- orthorhombic Zr3GaC in Cmcm: r²SCAN (remark: +2.09 eV and +1.73 eV on other faces) hydrogen adsorption energy minus nitrogen adsorption energy with the r2SCAN meta-GGA functional 2.40 eV